DFT results

## tetragonal ordered KMgP$_{0.5}$As$_{0.5}$ (space group P4mm)
DFT (PBEsol) results
energy of formation: -0.7 eV per atom

## Mg3Hg2ZnTe6 (space group P3m1)
DFT (r2SCAN) results
energy of formation: -0.7 eV per atom

## orthorhombic ordered Zr$_{0.5}$Ti$_{0.5}$Ni$_3$ (space group Cmmm)
r2SCAN+rVV10 results
energy of formation: -0.4 eV per atom

## rhombohedral ordered In$_{0.8}$Al$_{0.2}$Sb (space group R3m)
hybrid DFT (HSE06) results
energy of formation: -0.2 eV per atom

## trigonal Mn$_3$VSe$_8$ (space group P$\bar{3}$m1)
hybrid DFT (HSE06) results
remark: doubtful: it includes the strain energy of another functional's geometry
energy of formation: -0.6 eV per atom

## cubic Hf$_2$PdAg (space group Fm$\bar{3}$m)
DFT (PBEsol) results
energy of formation: -0.3 eV per atom

## orthorhombic VCu (space group Pmma)
hybrid DFT (HSE06) results
remark: doubtful: it includes the strain energy of another functional's geometry
energy of formation: 0.2 eV per atom

## cubic BaIn$_2$ (space group Fd$\bar{3}$m)
MS-PBEl results
energy of formation: -0.5 eV per atom

## LaAu2ZnSi2 (space group P-3m1)
hybrid DFT (HSE06) results
energy of formation: -0.5 eV per atom

## cubic Cu$_7$AgP$_4$ (space group P$\bar{4}$3m)
PET-MAD-S 1.6 (machine-learned potential) results
energy of formation: 0.0 eV per atom

## rhombohedral Au$_2$Mg$_3$ (space group R$\bar{3}$m)
MS0 results
energy of formation: -0.3 eV per atom

## rhombohedral ordered In$_{0.4}$Al$_{0.6}$As$_{0.6}$P$_{0.4}$ (space group R3m)
rSCAN results
remark: doubtful: it includes the strain energy of another functional's geometry
energy of formation: -0.5 eV per atom

## orthorhombic MgSn$_2$S$_3$ (space group Immm)
SCAN+rVV10 results
energy of formation: -0.8 eV per atom

## hexagonal Cd$_2$MgS$_3$ (space group P6$_3$mc)
PET-MAD-S 1.6 (machine-learned potential) results
energy of formation: -1.1 eV per atom

## orthorhombic Ti$_5$Pd (space group Cmmm)
DFT (r2SCAN) results
energy of formation: -0.2 eV per atom

## CsRbSrSe2O8 (space group R3m)
DFT (PBEsol) results
energy of formation: -1.6 eV per atom